Simulation summary

HZO (space group P2₁/c, No. 14) by DFT-PBEsol -> ΔE (vs. C2/m phase) 19.54 meV per atom
ZrTiN2 (space group P4/mmm) by LAK (remark: doubtful: it includes the strain energy of another functional's geometry) -> ΔE (vs. C2/m phase) 22.90 meV per atom